First-principles data

When BiSSbTe2 in P2/m is calculated with r2SCAN+D4, the CBM effective mass is 0.10 m₀.
When BeCdSe4Zn2 in Pmm2 is calculated with TASK, the CBM effective mass is 0.19 m₀.
When CdMg3S2Te2 in Pm is calculated with r²SCAN, the CBM effective mass is 0.22 m₀.
When Br4K2RbTl in P2/m is calculated with r²SCAN, the CBM effective mass is 0.61 m₀.
When CsH2KPt in R3m is calculated with r²SCAN, the CBM effective mass is 0.71 m₀.
When HfS3Se3Sn2 in P3m1 is calculated with rVV10, the CBM effective mass is 0.44 m₀.
We ran r²SCAN on AsK2PZn2 in P-6m2 and found that its CBM effective mass is 0.12 m₀.
We ran HSE06 on Ge7S3Se4 in R3m and found that its CBM effective mass is 0.25 m₀.
We ran PBEsol on SbPO4 in Cmcm and found that its CBM effective mass is 0.67 m₀.
When At2H4Li5Rb in C222 is calculated with optB88-vdW, the CBM effective mass is 0.78 m₀.
When Ca2VO3 in Immm is calculated with BLYP (remark: doubtful), the CBM effective mass is 1.29 m₀.
When AsO4Rb3 in P6_3 is calculated with HSE06, the CBM effective mass is 0.65 m₀.
We ran PBEsol on AlGaLi2O4 in I-4 and found that its CBM effective mass is 0.43 m₀.
When Ge2LaNbO8 in I-4m2 is calculated with r²SCAN (remark: doubtful), the CBM effective mass is 2.80 m₀.
When BiO4Sb in I4_1/a is calculated with LDA, the CBM effective mass is 0.71 m₀.
We ran r²SCAN on Al4As6GaIn in P3m1 and found that its CBM effective mass is 0.12 m₀.
When K4CdAs2 in R-3m is calculated with WC, the CBM effective mass is 0.23 m₀.
We ran r2SCAN+SOC on F6InRh in R-3 and found that its CBM effective mass is 2.13 m₀.
When CdK2O4Ti in I-4 is calculated with r²SCAN, the CBM effective mass is 0.69 m₀.
We ran LDA on CaCl6Na2Pb in R3 and found that its CBM effective mass is 1.47 m₀.
When BaCdCl2H2O2 in P3m1 is calculated with PBEsol, the CBM effective mass is 0.43 m₀.
We ran HSE06 on Ge4S5O3 in P1 and found that its CBM effective mass is 0.51 m₀.
We ran rSCAN on VBiO5 in C2/c and found that its CBM effective mass is 1.36 m₀.
We ran r²SCAN on CsSeTeY in R3m and found that its CBM effective mass is 0.48 m₀.
We ran PBEsol on AuGaSe2 in I-42m and found that its CBM effective mass is 0.46 m₀.
We ran r2SCAN+SOC on FGdTe in P4/nmm (remark: doubtful: the gap is so narrow that the bands may be inverted) and found that its CBM effective mass is 0.36 m₀.
We ran MN12-L on ScZnAsO in P4/nmm and found that its CBM effective mass is 1.23 m₀.
We ran r²SCAN on Cd2MgS4Zn in R3m and found that its CBM effective mass is 0.19 m₀.
We ran r²SCAN on CsNa2O6RbTiZr in Amm2 and found that its CBM effective mass is 1.88 m₀.
When ClLaSe in Pmmn is calculated with rVV10, the CBM effective mass is 1.94 m₀.
When BrC2N2Na in C2/m is calculated with PBEsol (remark: doubtful), the CBM effective mass is 1.03 m₀.
When HgPb2Se5Sn2 in Cm is calculated with LAK (remark: doubtful), the CBM effective mass is 0.17 m₀.